First-principles data

According to HSE06 + spin-orbit coupling, the AlAs/InP heterojunction on In0.25Ga0.75As(110) has a ΔEc (InP relative to AlAs) of -0.323 eV, a ΔEv (AlAs relative to InP) of -0.168 eV, a calculated band gap of AlAs of 1.92 eV and a calculated band gap of InP of 1.43 eV.

At the HSE06 + spin-orbit coupling level, the AlxGa1−xN (x = 0.625)/InxGa1−xN (x = 0.125) heterojunction on GaN(0001) shows a ΔEc (In0.125Ga0.875N relative to Al0.625Ga0.375N) of -1.06 eV, a calculated band gap of Al0.625Ga0.375N of 4.31 eV and a calculated band gap of In0.125Ga0.875N of 2.75 eV.

At the HSE06 + spin-orbit coupling level, the AlP1−xSbx (x = 0.25)/InxGa1−xP (x = 0.3125) heterojunction on In0.3125Ga0.6875P(110) shows a ΔEc (In0.3125Ga0.6875P relative to AlP0.75Sb0.25) of 0.556 eV, a ΔEv (AlP0.75Sb0.25 relative to In0.3125Ga0.6875P) of 0.204 eV, a calculated band gap of AlP0.75Sb0.25 of 1.39 eV and a calculated band gap of In0.3125Ga0.6875P of 2.15 eV.

According to HSE06 + spin-orbit coupling, the Ge/Al0.9375Ga0.0625As0.5P0.375Sb0.125 heterojunction on Ge(110) (remark: this method failed a lab check: barrier for electrons) has a ΔEc (Al0.9375Ga0.0625As0.5P0.375Sb0.125 relative to Ge) of -0.0653 eV.

At the HSE06 + spin-orbit coupling level, AlSb/In0.375Al0.625Sb on In0.3125Ga0.6875Sb(001) shows a ΔEc (In0.375Al0.625Sb relative to AlSb) of 0.0278 eV, a ΔEv (AlSb relative to In0.375Al0.625Sb) of -0.179 eV, a calculated band gap of AlSb of 1.41 eV and a calculated band gap of In0.375Al0.625Sb of 1.26 eV.

At the HSE06 + spin-orbit coupling level, the GaAs1−xPx (x = 0.5)/GaAs heterojunction on GaAs(001) shows a ΔEc (GaAs relative to GaAs0.5P0.5) of -0.287 eV, a ΔEv (GaAs0.5P0.5 relative to GaAs) of -0.143 eV, a calculated band gap of GaAs0.5P0.5 of 1.73 eV and a calculated band gap of GaAs of 1.30 eV.

According to HSE06 + spin-orbit coupling, In0.25Al0.25Ga0.5As0.3125P0.6875/Al0.25Ga0.75P on GaAs0.5P0.5(001) has a ΔEc (Al0.25Ga0.75P relative to In0.25Al0.25Ga0.5As0.3125P0.6875) of -0.143 eV, a ΔEv (In0.25Al0.25Ga0.5As0.3125P0.6875 relative to Al0.25Ga0.75P) of 0.191 eV, a calculated band gap of In0.25Al0.25Ga0.5As0.3125P0.6875 of 1.96 eV and a calculated band gap of Al0.25Ga0.75P of 2.01 eV.

At the HSE06 + spin-orbit coupling level, the GaAs1−xPx (x = 0.75)/InxAl1−xP (x = 0.375) heterojunction on GaAs0.25P0.75(001) shows a ΔEc (In0.375Al0.625P relative to GaAs0.25P0.75) of -0.435 eV, a ΔEv (GaAs0.25P0.75 relative to In0.375Al0.625P) of 0.385 eV, a calculated band gap of GaAs0.25P0.75 of 2.09 eV and a calculated band gap of In0.375Al0.625P of 2.04 eV.

According to a dielectric-dependent hybrid + spin-orbit coupling, the CaHfO3/KxAg1−xTaO3 (x = 0.5) heterojunction on KTaO3(001) (remark: this method failed a lab check: barrier for electrons) has a ΔEc (K0.5Ag0.5TaO3 relative to CaHfO3) of -2.55 eV.

According to HSE06 + spin-orbit coupling, the ZnxCd1−xSe (x = 0.3125)/Zn0.5Cd0.4375Mg0.0625S0.6875Se0.3125 heterojunction on InP(001) has a ΔEc (Zn0.5Cd0.4375Mg0.0625S0.6875Se0.3125 relative to Zn0.3125Cd0.6875Se) of 0.328 eV, a ΔEv (Zn0.3125Cd0.6875Se relative to Zn0.5Cd0.4375Mg0.0625S0.6875Se0.3125) of 0.304 eV, a calculated band gap of Zn0.3125Cd0.6875Se of 1.56 eV and a calculated band gap of Zn0.5Cd0.4375Mg0.0625S0.6875Se0.3125 of 2.19 eV.

At the HSE06 + spin-orbit coupling level, the InxAl1−xAs (x = 0.875)/AlAs1−xSbx (x = 0.6875) heterojunction on GaSb(001) shows a ΔEc (AlAs0.3125Sb0.6875 relative to In0.875Al0.125As) of 1.04 eV, a ΔEv (In0.875Al0.125As relative to AlAs0.3125Sb0.6875) of -0.123 eV, a calculated band gap of In0.875Al0.125As of 0.448 eV and a calculated band gap of AlAs0.3125Sb0.6875 of 1.37 eV.

According to HSE06 + spin-orbit coupling, the Hg0.0625Mg0.9375S0.125Te0.875/HgxCd1−xTe (x = 0.4375) heterojunction on Hg0.3125Mg0.6875Te(001) has a ΔEc (Hg0.4375Cd0.5625Te relative to Hg0.0625Mg0.9375S0.125Te0.875) of -1.14 eV, a ΔEv (Hg0.0625Mg0.9375S0.125Te0.875 relative to Hg0.4375Cd0.5625Te) of -0.752 eV, a calculated band gap of Hg0.0625Mg0.9375S0.125Te0.875 of 2.40 eV and a calculated band gap of Hg0.4375Cd0.5625Te of 0.507 eV.

At the HSE06 + spin-orbit coupling level, the GaAs1−xSbx (x = 0.1875)/InxGa1−xAs (x = 0.75) heterojunction on InP(001) shows a ΔEc (In0.75Ga0.25As relative to GaAs0.8125Sb0.1875) of -0.347 eV, a ΔEv (GaAs0.8125Sb0.1875 relative to In0.75Ga0.25As) of 0.204 eV, a calculated band gap of GaAs0.8125Sb0.1875 of 0.590 eV and a calculated band gap of In0.75Ga0.25As of 0.448 eV.

According to a dielectric-dependent hybrid + spin-orbit coupling, the KxAg1−xSbO3 (x = 0.5)/CaSnO3 heterojunction on SrTiO3(001) (remark: this method failed a lab check: barrier for electrons) has a ΔEc (CaSnO3 relative to K0.5Ag0.5SbO3) of 2.82 eV.

At the HSE06 + spin-orbit coupling level, the GaAs/In0.375Al0.3125Ga0.3125As0.625P0.375 heterojunction on GaAs(001) shows a ΔEc (In0.375Al0.3125Ga0.3125As0.625P0.375 relative to GaAs) of 0.160 eV, a ΔEv (GaAs relative to In0.375Al0.3125Ga0.3125As0.625P0.375) of 0.243 eV, a calculated band gap of GaAs of 1.30 eV and a calculated band gap of In0.375Al0.3125Ga0.3125As0.625P0.375 of 1.71 eV.

According to HSE06 + spin-orbit coupling, the AlxGa1−xN (x = 0.1875)/AlxGa1−xN (x = 0.625) heterojunction on Al0.1875Ga0.8125N(10−10) has a ΔEc (Al0.625Ga0.375N relative to Al0.1875Ga0.8125N) of 0.454 eV, a calculated band gap of Al0.1875Ga0.8125N of 3.62 eV and a calculated band gap of Al0.625Ga0.375N of 4.43 eV.

According to HSE06 + spin-orbit coupling, the Ge1−xSnx (x = 0.0625)/AlAs heterojunction on Ge(110) (remark: this method failed a lab check: barrier for electrons) has a ΔEc (AlAs relative to Ge0.9375Sn0.0625) of 0.0832 eV.

At the HSE06 + spin-orbit coupling level, Hg0.375Zn0.625S0.625Se0.375/Hg0.3125Zn0.6875Se on ZnSe(110) shows a ΔEc (Hg0.3125Zn0.6875Se relative to Hg0.375Zn0.625S0.625Se0.375) of 0.0544 eV, a ΔEv (Hg0.375Zn0.625S0.625Se0.375 relative to Hg0.3125Zn0.6875Se) of -0.367 eV, a calculated band gap of Hg0.375Zn0.625S0.625Se0.375 of 1.57 eV and a calculated band gap of Hg0.3125Zn0.6875Se of 1.26 eV.

According to a dielectric-dependent hybrid + spin-orbit coupling, the β-Ga2O3/β-(InxGa1−x)2O3 (x = 0.125) heterojunction on β-Al0.5Ga1.5O3(010) has a ΔEc (β-In0.25Ga1.75O3 relative to β-Ga2O3) of -0.259 eV, a calculated band gap of β-Ga2O3 of 5.16 eV and a calculated band gap of β-In0.25Ga1.75O3 of 4.89 eV.

At the a dielectric-dependent hybrid + spin-orbit coupling level, the PbTiO3/BaxPb1−xTiO3 (x = 0.5) heterojunction on Ba0.5Pb0.5TiO3(001) (remark: this method failed a lab check: barrier for electrons) shows a ΔEc (Ba0.5Pb0.5TiO3 relative to PbTiO3) of -0.0347 eV.

According to a dielectric-dependent hybrid + spin-orbit coupling, the CaHfO3/AgNbO3 heterojunction on SrTiO3(001) (remark: this method failed a lab check: barrier for electrons) has a ΔEc (AgNbO3 relative to CaHfO3) of -3.30 eV.

According to HSE06 + spin-orbit coupling, the InP/MgSe heterojunction on In0.3125Ga0.6875As(110) (remark: this method failed a lab check: barrier for electrons) has a ΔEc (MgSe relative to InP) of 0.665 eV.

At the HSE06 + spin-orbit coupling level, the InAs1−xPx (x = 0.875)/InP heterojunction on InP(001) shows a ΔEc (InP relative to InAs0.125P0.875) of 0.0577 eV, a ΔEv (InAs0.125P0.875 relative to InP) of 0.0924 eV, a calculated band gap of InAs0.125P0.875 of 1.23 eV and a calculated band gap of InP of 1.38 eV.

According to HSE06 + spin-orbit coupling, the InxGa1−xP (x = 0.1875)/GaAs1−xPx (x = 0.4375) heterojunction on GaAs(001) has a ΔEc (GaAs0.5625P0.4375 relative to In0.1875Ga0.8125P) of 0.0546 eV, a ΔEv (In0.1875Ga0.8125P relative to GaAs0.5625P0.4375) of -0.231 eV, a calculated band gap of In0.1875Ga0.8125P of 1.85 eV and a calculated band gap of GaAs0.5625P0.4375 of 1.67 eV.